Computed values

CdHg2S6Zn3 (P1) by DFT-PBE => electron effective mass 0.11 electron masses
MoS3TeW (Pmn21) by vdW-DF2 => electron effective mass 0.62 electron masses